{"compound": "methylated amorphous SiO2 (a model of SiOCH), with 2.8 Si-CH3 and 1.4 OH per nm², carrying the product of O-H* + Ru(tmm)(CO)3 → O-Ru(CO)3(tmm·H)*", "system": "reaction Ru(CO)3(tmm·H)* + H2 → RuH(CO)3(tmm·H)* + H* (with that H on an atom that held the fragment), slab cell with a surface area of 1.45 nm²", "method": "r2SCAN+rVV10", "remark": "not checked against measurements; one patch of a glass that a learned potential made; the precursor's own reaction is doubtful; the reference surface relaxed to a lower form; the slab may have a lower form; the surface rearranged as it relaxed", "ETS − E(separated reactants) [eV]": 1.24, "reaction energy to the adsorbed products, relative to the separated reactants [eV]": 0.18}